Computed values

According to PET-OMat-S (machine-learned potential), Ti6HfNb2In3 (space group Cmmm) (remark: without LO-TO splitting) has a highest-frequency Γ mode without LO–TO splitting of 238 1/cm.
At the HSE06 level, Er2PdAg (space group P4/mmm) (remark: doubtful; without LO-TO splitting) shows a highest-frequency Γ mode without LO–TO splitting of 129 1/cm.
At the PBEsol level, MgTe (space group F-43m) (+2.25% shear strain between [001] and [110]) (remark: without LO-TO splitting) shows a highest-frequency Γ mode without LO–TO splitting of 240 1/cm. When unstrained MgTe (phase not stated) is measured, the zone-centre TO phonon is 235 cm⁻¹ (300 K, Raman spectroscopy).
At the GAM level, ordered Mg$_{0.25}$Hg$_{0.25}$Zn$_{0.25}$Cd$_{0.25}$Te (space group Cm, #8) (remark: without LO-TO splitting) shows a highest-frequency Γ mode without LO–TO splitting of 228 1/cm.